{"compound": "monoclinic Fe3Pt4PdNi4", "space_group": "Pm", "system": "neutral platinum-on-iron antisite defect (Pt_Fe) (next to 5 Ni and 7 Pt), 24-atom simulation cell, with respect to the elemental phases", "method": "PET-OMat-S (machine-learned potential)", "E_f [eV]": 0.55}
{"compound": "monoclinic PdAu2Sn2Sb2 (010) surface", "space_group": "C2/m", "system": "film thickness 10.6 Å", "method": "PBEsol", "surface energy σ [J/m2]": 0.82}
{"compound": "orthorhombic YZn2Ge2 (001) surface", "space_group": "Cmcm", "system": "film thickness 6.0 Å", "method": "PBEsol", "surface energy σ [J/m2]": 1.26}
{"compound": "scheelite-type SrMoO4", "space_group": "I41/a", "system": "Sc substituting for Mo, 1 in 4", "method": "revTPSS", "total magnetic moment per cell [Bohr magnetons]": 3, "largest on-site spin moment [Bohr magnetons]": 0.540}
{"compound": "triclinic Pb3Sn3Se2Te4", "space_group": "P-1", "system": "neutral interstitial tin (Sn_i), 36-atom supercell", "method": "PBEsol", "maximum change in position of a host atom [Å]": 1.385}
{"compound": "InGaZnO4", "space_group": "R3m", "system": "Rh substituting for Zn, 1 in 7", "method": "HSE06", "computed energy of the lowest unoccupied state relative to the highest occupied state [eV]": 0.336, "largest on-site spin moment [Bohr magnetons]": 0.809}
{"compound": "Ti2Rh3Cu", "system": "(10-10)-oriented film, thickness ≈ 7 Å, indexed as {211} in the underlying cubic cell, Ag substituted for the outermost Cu", "method": "HSEsol", "near-Fermi-level density of states (DOS, window half-width ≈ 0.2 eV) [states/eV per atom]": 0.545}
{"compound": "tetragonal CaNiSb2 (100) surface", "space_group": "P4/nmm", "system": "film thickness 8.6 Å", "method": "mBEEF", "remark": "doubtful: it includes the strain energy of another functional's geometry", "surface energy σ [J/m2]": 0.62}
{"compound": "monoclinic RuAsSe (001) surface", "space_group": "P21/c", "system": "film thickness 5.7 Å", "method": "LDA", "remark": "doubtful: it includes the strain energy of another functional's geometry", "surface energy σ [J/m2]": 1.08}
{"compound": "Sc3Fe8Ga", "space_group": "R3m", "system": "Pt substituting for Fe (site 2 of 4), 4.17% Pt", "method": "HSE06", "near-Fermi-level density of states (DOS, window half-width ≈ 0.4 eV) [states/eV per atom]": 0.412, "spin polarization P close to the Fermi level [%]": -33.69, "total magnetic moment per cell [Bohr magnetons]": 54.92, "largest on-site spin moment [Bohr magnetons]": 3.114}
{"compound": "tetragonal Sc4BiSb2", "space_group": "I-42d", "system": "germanium dopant on an antimony site (Ge_Sb), 1/8 substitution", "method": "optB88-vdW", "near-Fermi-level density of states (DOS, window half-width ≈ 0.4 eV) [states/eV per atom]": 0.972}
{"compound": "orthorhombic SrIr2B2", "space_group": "Fddd", "system": "carbon dopant on a boron site (C_B), 1/12 substitution", "method": "v2-sregTM", "near-Fermi-level density of states (DOS, window half-width ≈ 0.4 eV) [states/eV per atom]": 0.206}